We ran DFT-PBEsol on Cs3Ag2Cl2Br3 (I4/mmm) (-2% uniaxial strain along [110]) and found that its computed smallest valence-to-conduction band gap at the same k-point is 2.466 eV.